Computed values

Task: estimate the MACE-MPA-0 (machine-learned potential) result for YNi₃ZnAl (space group P2/m).
Answer: lowest optical phonon at the zone centre (negative if imaginary) 89.51 cm⁻¹

Q: What does GGA-PBEsol give for Zr₂MoPd (space group P4/mmm) (lattice parameters set to Ti₂MoPd values)?
A: The lowest optical phonon at the zone centre (negative if imaginary) is 134.9 cm⁻¹.

Task: estimate the GGA-PBEsol result for Hf3Rh2Cu (space group P4/mmm) (on the lattice of Hf3Co2Cu).
Answer: lowest optical phonon at the zone centre (negative if imaginary) 73.52 cm⁻¹

Q: What does vdW-DF3-opt1 give for indium monochloride (space group P6₃/mmc)?
A: The lowest optical phonon at the zone centre (negative if imaginary) is -56.01 cm⁻¹.

Task: estimate the HSE result for BaGa₂Sb (space group P4mm).
Answer: lowest optical phonon at the zone centre (negative if imaginary) 67.60 cm⁻¹

Q: What does SevenNet-l3i5+D3(BJ) (machine-learned potential) give for SrNbNO₂ (space group I4cm) (ε_[110] = -0.5%, uniaxial)?
A: The lowest optical phonon at the zone centre (negative if imaginary) is 106.7 cm⁻¹.

Task: estimate the HSE12 result for MoC (space group Cmcm) (at 8 GPa).
Answer: lowest optical phonon at the zone centre (negative if imaginary) 141.2 cm⁻¹

Q: What does GGA-PBEsol give for tantalum(V) oxide (space group C2/m) (at 12 gigapascals)?
A: The lowest optical phonon at the zone centre (negative if imaginary) is -153.0 cm⁻¹, the mean electronic relative permittivity is 5.405 and the long-wavelength refractive index (mean over directions) is 2.325.
As measured, Ta2O5 (phase not stated) at ambient pressure has an electronic permittivity of 4.84 (from refractive index squared) and a refractive index of 2.28 (at 400 nm).

Task: estimate the r²SCAN result for InLuZn (space group P-62m) (on the lattice of MgLuZn).
Answer: lowest optical phonon at the zone centre (negative if imaginary) 71.45 cm⁻¹

Q: What does GGA-PBEsol give for CuZnAs (space group P6₃mc) (+1.6% biaxial strain parallel to (112̄0))?
A: The lowest optical phonon at the zone centre (negative if imaginary) is 30.86 cm⁻¹.

Task: estimate the r²SCAN result for PtSi₃C₃Sn (space group Pm).
Answer: lowest optical phonon at the zone centre (negative if imaginary) 87.81 cm⁻¹

Task: estimate the GGA-PBEsol result for Cd₂SeTe (space group Pmc2₁).
Answer: lowest optical phonon at the zone centre (negative if imaginary) 28.36 cm⁻¹, mean lattice thermal conductivity at 300 K 3.903 W/(m K) and mean lattice thermal conductivity at 300 K with a single isotope of each element 3.936 W/(m K)

Task: estimate the PET-OMAD-S+D3(BJ) (machine-learned potential) result for CdTiTeO₆ (space group P312).
Answer: lowest optical phonon at the zone centre (negative if imaginary) 86.73 cm⁻¹

Task: estimate the HSE result for VGeBi (space group I4mm).
Answer: lowest optical phonon at the zone centre (negative if imaginary) 72.71 cm⁻¹

Q: What does MACE-MPA-0 (machine-learned potential) give for Ge₄SSeTe₂ (space group R3m)?
A: The lowest optical phonon at the zone centre (negative if imaginary) is 40.82 cm⁻¹.

Q: What does r²SCAN give for Li2InAlSeS3 (space group P1) (+1.6% biaxial strain in the (001) plane, other dimensions held)?
A: The lowest optical phonon at the zone centre (negative if imaginary) is 91.02 cm⁻¹.

Task: estimate the GGA-PBEsol result for wurtzite-kesterite CZSiS (+1.2% biaxial strain parallel to (100)).
Answer: lowest optical phonon at the zone centre (negative if imaginary) 68.59 cm⁻¹, mean electronic relative permittivity 7.773 and long-wavelength refractive index (mean over directions) 2.788

Task: estimate the EAM (force field) result for TaPt₂Ni (space group I4/mmm) (remark: doubtful: it relaxed to a cell whose proportions differ from the given one's by over 8%).
Answer: lowest optical phonon at the zone centre (negative if imaginary) 95.07 cm⁻¹

Q: What does GGA-PBEsol give for cubic antiperovskite Ca3GeO (space group Pm-3m) (at 4 GPa) (remark: doubtful)?
A: The lowest optical phonon at the zone centre (negative if imaginary) is 120.1 cm⁻¹.

Q: What does r²SCAN give for Y₄GaN₅ (space group Immm) (lattice parameters set to Sc₄GaN₅ values)?
A: The lowest optical phonon at the zone centre (negative if imaginary) is -193.2 cm⁻¹.

Task: estimate the r²SCAN+D3(BJ) result for 2H-chromium disulfide (space group P6₃/mmc) ([112̄0], [0001] shear strain component = +1.8%).
Answer: lowest optical phonon at the zone centre (negative if imaginary) 24.99 cm⁻¹

Q: What does PET-OMat-S (machine-learned potential) give for Hf₄Cr (space group I4/m)?
A: The lowest optical phonon at the zone centre (negative if imaginary) is 35.49 cm⁻¹.

Q: What does PET-MAD-S 1.6+D3(BJ) (machine-learned potential) give for Li₂MgZnN₂ (space group R3m)?
A: The lowest optical phonon at the zone centre (negative if imaginary) is 212.3 cm⁻¹.

Q: What does GGA-PBEsol give for CoAuCu (space group P3m1) (+1% biaxial strain in the (11-20) plane)?
A: The lowest optical phonon at the zone centre (negative if imaginary) is 74.84 cm⁻¹.

Q: What does r²SCAN give for Mg₅NiO₆ (space group C2/m)?
A: The lowest optical phonon at the zone centre (negative if imaginary) is 235.4 cm⁻¹.

Task: estimate the r²SCAN result for Mg2AlGa3O8 (space group R-3m).
Answer: lowest optical phonon at the zone centre (negative if imaginary) 139.1 cm⁻¹, mean electronic relative permittivity 3.300, long-wavelength refractive index (mean over directions) 1.817 and birefringence (extraordinary less ordinary index) -0.027

Q: What does GGA-PBEsol give for Ca₂LaNbO₆ (space group R3) (-1% biaxial strain parallel to (0001))?
A: The lowest optical phonon at the zone centre (negative if imaginary) is 133.5 cm⁻¹, the mean electronic relative permittivity is 4.539, the long-wavelength refractive index (mean over directions) is 2.130 and the birefringence (extraordinary less ordinary index) is -0.039.

Q: What does MACE-MPA-0 (machine-learned potential) give for WNb₃C₃ (space group R3m)?
A: The lowest optical phonon at the zone centre (negative if imaginary) is 65.98 cm⁻¹.

Q: What does GGA-PBEsol give for chromium dinitride (space group P6̄m2)?
A: The lowest optical phonon at the zone centre (negative if imaginary) is 634.9 cm⁻¹.

Task: estimate the r²SCAN result for Li₂BeGeSe₄ (space group I4̄).
Answer: lowest optical phonon at the zone centre (negative if imaginary) 80.39 cm⁻¹, mean electronic relative permittivity 5.475, long-wavelength refractive index (mean over directions) 2.340 and birefringence (extraordinary less ordinary index) 0.096

Task: estimate the GGA-PBEsol result for fergusonite lanthanum orthoniobate (space group C2/c).
Answer: lowest optical phonon at the zone centre (negative if imaginary) 111.3 cm⁻¹, mean electronic relative permittivity 4.926 and long-wavelength refractive index (mean over directions) 2.219
When LaNbO4 (C2/c) is measured, the refractive index is 2.187 (fergusonite, single crystal, greatest principal value).

Task: estimate the PBEsol+D3(BJ)-ATM+SOC result for Fr₂TlInCl₆ (space group Fm3̄m).
Answer: lowest optical phonon at the zone centre (negative if imaginary) -29.23 cm⁻¹